First-principles data

Within r²SCAN molecular dynamics, the recoil ejection of Al from the surface of initially adsorbate-free Al(111) slab with F added at an areal density of 29.0 nm⁻² (kick along the outward normal to the Al atom, which has 6 Al-F and 3 Al-Al bonds to the surface and lies 0.98 Å below the highest atom, 0.83 nm² cell at 0 K, one trajectory after a recoil of 22.91 eV) is found to have a kinetic energy of the Al along the normal (at 4.28 fs) of 20.45 eV, a kinetic energy of the Al along the normal (at 8.94 fs) of 17.08 eV, a kinetic energy of the Al along the normal (at 13.04 fs) of 16.67 eV, a kinetic energy of the Al along the normal (at 18.05 fs) of 15.34 eV, a kinetic energy of the Al along the normal (at 22.48 fs) of 12.89 eV and a kinetic energy of the Al along the normal (at 28.44 fs) of 9.80 eV.